Computed values

With r2SCAN, we obtain for Ni4GeSi in Pmn21 a formation energy of -0.39 eV per atom.
Calculations on a H interstitial defect in copper(I) tetrachloroaluminate in I-4, No. 82 with r²SCAN, against HSE06's band edges (remark: relaxed again to a volume 11% smaller than its try's) yield a defect's donor level, below the conduction-band bottom of 3.34 eV, a defect's acceptor level, above the valence-band top of 2.22 eV, a defect's deepest level, from the nearer band edge of 2.22 eV and a formation energy of interstitial H⁺ at the valence-band top of 0.75 eV.
With r2SCAN, we obtain for Pt2Zr3N2 in R-3m, No. 166 a density of 10.89 g/cm³, a cohesive energy of 6.76 eV/atom and a states at Fermi level of 0.296 per eV per atom.
With HSE06, we obtain for beryllium aluminate in Imma, No. 74 a calculated band gap of 6.67 eV. As measured, BeAl2O4 (chrysoberyl, Pnma) has a band gap of 9.0 eV (single crystal).
With r2SCAN, we obtain for Ni25RhPt5AuGe30BAs in Pm a density of 9.35 g/cm³, an energy above competing phases of 38 meV/atom, a cohesive energy of 4.63 eV/atom and a states at Fermi level of 0.28 per eV per atom.
Calculations on Ni4Li2O5 in P6_3mc, No. 186 with r²SCAN+U+rVV10 yield a calculated least direct gap of 3.72 eV.
Calculations on Ta5S2 in I4/mmm, No. 139 with optB88-vdW yield a formation energy of -0.54 eV per atom.
With HSE06, we obtain for RhPd3SnTe in Pmn21 a calculated band gap of 0.00 eV.
With PBEsol, we obtain for Pt3Ho5 in P4/ncc, No. 130 a bulk modulus of 85 GPa.
With r²SCAN+rVV10, we obtain for the (0001) surface of Ag3Cl4 in R-3m a work function of 7.30 eV.
With r2SCAN, we obtain for Pt6TiV3Te3Se9S8 in P3 a formation energy of -0.71 eV per atom.
With r²SCAN+DMFT on the frontier bands at 600 K, paramagnetic, we obtain for copper aluminate spinel (bands: r2scan, kelvin: 600) a paramagnet's gap by DMFT on the frontier bands of 3.4 eV and a paramagnet's lasting local moment along one axis by DMFT on the frontier bands of 1 μB.
With r²SCANh, we obtain for In8Cu16PbB7Se31Br in P1, No. 1 a volume of 21.2 Å³ per atom.
Calculations on gallium arsenide with r²SCAN with spin-orbit coupling yield a valley splitting of the valence edge in r2SCAN of 0.000 meV.
Calculations on Cd3GeTe4 in P-43m, No. 215 with r2SCAN yield a net magnetic moment of 0.00 μB per atom.
With PBEsol, we obtain for Ta4C3N in Pm-3m a shear modulus of 216 GPa and a Young's modulus of 536 GPa.